Simulation summary

compound & case & functional & outward normal displacement of Al at t = 73.67 fs [angstrom] & outward normal displacement of Al at t = 91.44 fs [angstrom] & outward normal displacement of Al at t = 112.44 fs [angstrom] \\
\hline
O-modified Al(110) (1.1 O nm⁻² added to the bare surface) & recoil ejection of Al from the surface, Al kicked along the outward surface normal with 5.551 eV, bonded by 6 Al-Al and 1 Al-O bonds, 0.43 Å beneath the topmost atom, 0.90 nm² supercell, T = 0 K, single trajectory & r2SCAN molecular dynamics & 3.52 & 4.01 & 4.51 \\